Simulation summary

Task: estimate the LDA result for NbTaSi2 [P4/mmm] (on the lattice of HfTaSi2).
Answer: density of states within about 0.2 eV of the Fermi level 0.656 states/eV per atom and mean Fermi velocity 5.330 10⁵ m/s

Q: What does PBE give for H₂KLa [P-3m1] (remark: doubtful)?
A: The density of states within about 0.2 eV of the Fermi level is 0.323 states/eV per atom.

Task: estimate the PBE result for BInSb₂ [P3m1].
Answer: density of states within about 0.2 eV of the Fermi level 0.238 states/eV per atom and mean Fermi velocity 4.912 10⁵ m/s

Task: estimate the PBEsol result for NiSi₂ (nickel disilicide) [Fm-3m] (+3% axial strain along [001] at fixed cross-section).
Answer: density of states within about 0.2 eV of the Fermi level 0.304 states/eV per atom, mean Fermi velocity 6.792 10⁵ m/s, energy relative to the unstrained cell 6.777 meV/atom and uniaxial stress, positive in tension 5.576 GPa